Calculated properties

At the HSE06 level, the (010) surface of K2HSBr (P21/m) (7.2 Å film) shows an ionization energy of 5.5 eV.